Calculated properties

Within rVV10, ordered In0.2Al0.8As0.6Sb0.4 [Cm, #8] is found to have an electron effective mass of 0.07 electron masses.

A 2D slab of Sb2SeTe2 [C2/m, #12] (2 layers) was studied in rev-vdW-DF2 (remark: doubtful: the gap is so narrow that the bands may be inverted), where its electron effective mass equals 0.10 electron masses.

Within AM05, BaSrPtO3 [C2/m, #12] (remark: doubtful: the gap is so narrow that the bands may be inverted) is found to have an electron effective mass of 0.39 electron masses.

Within PBEsol+D3(BJ), InAlTe3 [P2_1/c, #14] is found to have an electron effective mass of 0.60 electron masses.